Simulation summary

Q: What does DFT-PBEsol give for a (110) slab of RbCs₂I₃ (No. 139) (7.5 Å slab)?
A: The calculated smallest direct gap is 3.973 eV.

Q: What does HSE06@PBE give for an isolated sheet of ε-GaSe (3-layer-thick film)?
A: The calculated smallest direct gap is 1.976 eV.
Experimentally, bulk GaSe (ε, P-6m2) has a smallest direct gap of 2.03 eV (single crystal, optical absorption).